At the rSCAN level, Bi3Co4Zr4Sb (P-43m, No. 215) (remark: doubtful: it includes the strain energy of another functional's geometry) shows a mixing enthalpy with respect to F-43m ZrCoBi and F-43m ZrCoSb of 2.420 meV per atom.